Compound  Space group  Method  Result
Mg₃TiPd₄  P4/mmm  r2SCAN  average Bader volume per Mg atom 5.6 Å3; average Bader volume per Ti atom 9.7 Å3; average Bader volume per Pd atom 25.0 Å3
Eu₂O₂(SO₄)  C2/c  r2SCAN  average Bader volume per Eu atom 15.1 Å3; average Bader volume per S atom 3.3 Å3; average Bader volume per O atom 13.1 Å3